Calculated properties

## orthorhombic Ni₂Ta₃Zr (Fmm2)
r2SCAN results
free-carrier plasma frequency: 3.45 eV
root-mean-square Fermi velocity: 2.67 ×10⁵ m/s
ρλ: 11.8 ×10⁻¹⁶ Ω m²
minimum plasma energy ħω_p: 3.09 eV
ωp,max: 3.70 eV
ρλ product along the best axis: 10.5 ×10⁻¹⁶ Ω m²

## Ta2NiGa3 (P63/mmc)
r2SCAN results
ΔHf: -0.39 eV atom⁻¹